Simulation summary

HISS run on wolframite-type magnesium molybdate in P2/c, no. 13, (001) facet, 4.9 Å film finished: ionization energy = 9.56 eV
r²SCAN run on RuAl12 in Im-3, (001) surface, 3.7 Å film finished: ⟨d_NN⟩ = 2.643 Å, film thickness (nucleus to nucleus) = 2.759 Å, shortest interatomic distance d_min = 2.602 Å
GGA-PBEsol run on Na2Cu2ZrS4 in C2/m, (001) surface, 13.0 Å film finished: workfunction = 2.62 eV
HSE run on ScHf2Zn9, (100)-oriented film, about 8 Å thick (on the ordered crystal's own axes) finished: calculated electronic band gap = 0.00 eV
optB88-vdW run on delta-Pd2Al3 in P-3m1, no. 164, lutetium substitutional on palladium, 1 in 12 finished: D(E) averaged from about 0.4 eV below to about 0.4 eV above E_F = 0.254 states/eV per atom
HSE run on BaLaAu2Zn2 in P-3m1, no. 164 finished: bulk modulus = 50 GPa
HSE run on MgSc2Sn in P4/mmm, no. 123, neutral magnesium on the tin site, 32-atom cell, from the pure elements (remark: doubtful: it includes the strain energy of another functional's geometry) finished: ΔE_f = 1.73 eV
PET-OMat-S (machine-learned potential) run on Sr2Au in I4/mcm, no. 140, zinc substitutional on gold, 1 in 8 finished: energy of substitution = 1.39 eV